Computed values

We ran r2SCAN+rVV10 on cubic AlAs (110)/orthorhombic Al₂TiO₅ (010) and found that its work of separation is 0.585 J/m², its shortest distance across is 1.83 Å and its interface dipole is 0.0946 eV.

When hexagonal Ru (101̄0)/rhombohedral InF₃ (101̄4) is calculated with r2SCAN+rVV10 (remark: this method failed a lab check: work of separation), the work of separation is 1.45 J/m².

When the a-HfSiO₄/BaSi interface is calculated with DFT-r2SCAN (remark: a learned potential made the glass; this method failed a lab check: effective work function on HfO₂), the effective work function is 3.65 eV.

We ran DFT-r2SCAN on orthorhombic CuV₅B₆ [Pmmn] and found that its density is 5.96 g/cm³, its energy above competing phases is 52 meV/atom, its cohesive energy is 6.13 eV/atom and its states at Fermi level is 0.37 per eV per atom.

We ran r2SCAN+rVV10 with HSE06 band edges on P-3m1 MgBr2(0001) on Immm Sr2PdO3(101) and found that its valence offset (film less substrate) is -4.57 eV and its conduction offset (film less substrate) is -1.14 eV.

We ran r2SCAN+rVV10 with HSE06 band edges on Fm-3m Ag(110) on Fm-3m PbF2(111), fit 2 (remark: this method failed a lab check: a barrier's change between two metals on one substrate) and found that its electron barrier is 1.68 eV and its hole barrier is 3.75 eV.

We ran r2SCAN+rVV10 on Fm-3m BaF2(111) on R-3 Zn2SiO4(12-3-1), fit 2 and found that its work of separation is 0.826 J/m², its shortest distance across is 1.95 Å and its interface dipole is -1.10 eV.

We ran r2SCAN+U on tetragonal AlFeNaKO₄ [P4₁] and found that its formation energy is -2.30 eV/atom.

We ran DFT-r2SCAN on Hf2OsZn [Fm-3m] and found that its formation energy is -0.44 eV/atom.

When R-3m CdCl2(0001) on C2/m MnPS3(001) is calculated with r2SCAN+rVV10 with HSE06 band edges, the valence offset (film less substrate) is -2.09 eV and the conduction offset (film less substrate) is -0.215 eV.

When a film of cubic LiCl (100) on tetragonal AgAlTe₂ (103) is calculated with r2SCAN+rVV10 with HSE06 band edges, the valence offset (film less substrate) is -2.80 eV and the conduction offset (film less substrate) is 3.13 eV.

We ran r2SCAN+rVV10 with HSE06 band edges on a film of monoclinic HfZrO₄ (001) [ferroelectric hafnia (100)] on orthorhombic GeS (001) and found that its valence offset (film less substrate) is -3.11 eV and its conduction offset (film less substrate) is 0.918 eV.

We ran r2SCAN+rVV10 with HSE06 band edges on hexagonal TaB₂ (101̄2) on cubic CdF₂ (110), coincidence cell 2 (remark: this method failed a lab check: a barrier's change between two metals on one substrate) and found that its electron barrier is 0.00970 eV and its hole barrier is 5.21 eV.

We ran DFT-r2SCAN on tetragonal RuW₂V₂ [I4/mmm] and found that its theoretical band gap is 0.00 eV.

We ran DFT-r2SCAN on a (310)-oriented surface of tetragonal Be₄RhNi₄Si [P4/m] (spin polarisation off) and found that its surface energy is 2.36 J/m2.

We ran r2SCAN+rVV10 with HSE06 band edges on hexagonal Co (0001) on tetragonal PbClF (001), coincidence cell 2 (remark: this method failed a lab check: a barrier's change between two metals on one substrate) and found that its electron barrier is 0.745 eV and its hole barrier is 3.54 eV.

We ran r2SCAN with HSE06 band edges on a CoSi₂ contact on ZnS (001) (remark: this method failed a lab check: a barrier's change between two contacts on one III–V crystal; this method failed a lab check: a barrier's change between two nitrides or other such compounds on Si or Ge) and found that its electron barrier is 1.76 eV and its hole barrier is 1.60 eV.

When a film of cubic CaTe (100) on rhombohedral Y₆WO₁₂ (112̄0) is calculated with r2SCAN+rVV10 with HSE06 band edges, the valence offset (film less substrate) is 2.57 eV and the conduction offset (film less substrate) is 0.175 eV.

When single-layer α-In₂Se₃ (tetrahedral In down) contacted by TaS₂ is calculated with r2SCAN+rVV10, the unrelaxed work of separation is 0.260 J/m², the spacing is 3.34 Å, the work function of the contact is 6.13 eV and the change of vacuum level on adding the sheet is 0.537 eV.

We ran r2SCAN+rVV10 with HSE06 band edges on a film of tetragonal SrMoO₄ (001) on cubic Ge (100) and found that its valence offset (film less substrate) is -4.96 eV and its conduction offset (film less substrate) is -0.451 eV.

We ran r2SCAN+rVV10 with HSE06 band edges on a film of cubic SrTiO₃ (110) on orthorhombic BaTiO₃ (010), coincidence cell 2 and found that its valence offset (film less substrate) is 0.0529 eV and its conduction offset (film less substrate) is -0.127 eV. Experimentally, the interface of SrTiO3 with BaTiO3 has a valence band offset of 0 eV (in size).

We ran r2SCAN+rVV10 with HSE06 band edges on a film of hexagonal BeO (101̄0) on rhombohedral Sr₂NBr (101̄4) and found that its valence offset (film less substrate) is -3.21 eV and its conduction offset (film less substrate) is 3.50 eV.

When a film of tetragonal CuGaTe₂ (103) on orthorhombic FeAs₂ (010) is calculated with r2SCAN+rVV10 with HSE06 band edges, the valence offset (film less substrate) is 0.415 eV and the conduction offset (film less substrate) is 0.291 eV.

When a film of hexagonal WSe₂ (0001) on rhombohedral Bi₂GeTe₄ (0001) is calculated with r2SCAN+rVV10 with HSE06 band edges, the valence offset (film less substrate) is 0.0903 eV and the conduction offset (film less substrate) is 1.16 eV.

When cubic Pt (100)/tetragonal BaNb₄O₆ (001) is calculated with r2SCAN+rVV10, the work of separation is 2.43 J/m², the shortest distance across is 2.51 Å and the contact potential is 2.68 eV.

We ran r2SCAN+rVV10 on Fm-3m NaBr(110) on Immm Sr2PdO3(001), fit 2 and found that its work of separation is 0.411 J/m², its shortest distance across is 2.35 Å and its interface dipole is 0.891 eV.

When V(110) on ThO2(111) (fluorite structure) is calculated with r2SCAN+rVV10 with HSE06 band edges, the electron barrier is 1.67 eV.

We ran DFT-r2SCAN on rhombohedral Sn₃In₃Cd₂O₁₂ [R3] and found that its density is 7.16 g/cm³, its energy above competing phases is 50 meV/atom, its cohesive energy is 4.34 eV/atom and its states at Fermi level is 0.05 per eV per atom.

We ran r2SCAN+rVV10 on tetragonal ZnF₂ (110)/rhombohedral AlF₃ (101̄4) and found that its work of separation is 1.46 J/m², its shortest distance across is 1.76 Å and its interface dipole is -2.44 eV.

We ran r2SCAN+rVV10 on hexagonal WC (101̄1)/orthorhombic Co₂Si (100) and found that its work of separation is 5.38 J/m², its shortest distance across is 1.87 Å and its contact potential is -0.223 eV.

We ran r2SCAN+rVV10 with HSE06 band edges on a film of tetragonal SnO₂ (101) on rhombohedral Ba₃V₂O₈ (0001), coincidence cell 2 and found that its valence offset (film less substrate) is -1.98 eV and its conduction offset (film less substrate) is -4.47 eV.

We ran r2SCAN+rVV10 on cubic TaC (100)/hexagonal BeO (101̄0), coincidence cell 2 (remark: this method failed a lab check: work of separation) and found that its work of separation is 0.774 J/m².